Calculations on GeSiSn in No. 53 (superlattice period 2 + 2) with LDA yield an electronic density of states near the Fermi level (within about 0.4 eV) of 0.128 states/eV per atom.
With LDA, we obtain for an ultrathin sheet of GeSb2Se4 (remark: doubtful) an ionization energy of 5.85 eV.